Simulation summary

r²SCAN gives Zr2Ni2Si3 (#63) an elastic stiffness constant C44 of 101 GPa, an elastic stiffness constant C55 of 130 GPa and an elastic stiffness constant C66 of 94.0 GPa. r²SCAN predicts that La4Mg3Ag (#123) has an elastic stiffness constant C11 of 54.6 GPa, an elastic stiffness constant C12 of 32.6 GPa, an elastic stiffness constant C13 of 31.5 GPa, an elastic stiffness constant C33 of 44.6 GPa, an elastic stiffness constant C44 of 29.3 GPa and an elastic stiffness constant C66 of 36.1 GPa. r²SCAN gives YTi2Rh3 (#123) an elastic stiffness constant C11 of 237 GPa, an elastic stiffness constant C12 of 117 GPa, an elastic stiffness constant C13 of 115 GPa, an elastic stiffness constant C33 of 285 GPa, an elastic stiffness constant C44 of 44.5 GPa and an elastic stiffness constant C66 of 53.4 GPa. r²SCAN predicts that Sc4NiRh2Au (R-3m) has an elastic stiffness constant C11 of 189 GPa, an elastic stiffness constant C12 of 107 GPa, an elastic stiffness constant C13 of 97.5 GPa, an elastic stiffness constant C33 of 191 GPa, an elastic stiffness constant C44 of 39.5 GPa and an elastic stiffness constant C14 of -8.5 GPa. r²SCAN gives RhCu7 (#225) an elastic stiffness constant C11 of 213 GPa, an elastic stiffness constant C12 of 157 GPa and an elastic stiffness constant C44 of 89.5 GPa. r²SCAN predicts that Gd5Ir2 (C2/c) has an elastic stiffness constant C46 of 0.5 GPa. r²SCAN predicts that Sc3AlO (#65) has an elastic stiffness constant C44 of 74.8 GPa, an elastic stiffness constant C55 of 82.1 GPa and an elastic stiffness constant C66 of 47.2 GPa. r2SCAN+U gives Tl2Fe(SO4)2·6H2O (#14) an elastic stiffness constant C11 of 37.7 GPa, an elastic stiffness constant C12 of 22.9 GPa, an elastic stiffness constant C13 of 22.7 GPa, an elastic stiffness constant C22 of 46.1 GPa, an elastic stiffness constant C23 of 17.3 GPa and an elastic stiffness constant C33 of 41.0 GPa. r²SCAN gives Ba3SrMg4F16 (#8) an elastic stiffness constant C11 of 85.4 GPa, an elastic stiffness constant C12 of 47.2 GPa, an elastic stiffness constant C13 of 40.6 GPa, an elastic stiffness constant C22 of 148 GPa, an elastic stiffness constant C23 of 57.6 GPa and an elastic stiffness constant C33 of 89.8 GPa. r²SCAN gives PrAuSn (P63/mmc) an elastic stiffness constant C11 of 157 GPa, an elastic stiffness constant C12 of 80.7 GPa, an elastic stiffness constant C13 of 49.4 GPa, an elastic stiffness constant C33 of 83.9 GPa and an elastic stiffness constant C44 of 35.3 GPa. r²SCAN predicts that La7Ta3W4O30 (#2) has an elastic stiffness constant C44 of 60.9 GPa, an elastic stiffness constant C55 of 46.2 GPa, an elastic stiffness constant C66 of 48.8 GPa, an elastic stiffness constant C14 of -2.7 GPa, an elastic stiffness constant C15 of 0.4 GPa and an elastic stiffness constant C16 of -3.3 GPa. r²SCAN gives Cd2V2O7 (P-1) an elastic stiffness constant C44 of 28.4 GPa, an elastic stiffness constant C55 of 46.8 GPa, an elastic stiffness constant C66 of 41.2 GPa, an elastic stiffness constant C14 of 4.5 GPa, an elastic stiffness constant C15 of -11.6 GPa and an elastic stiffness constant C16 of -19.8 GPa.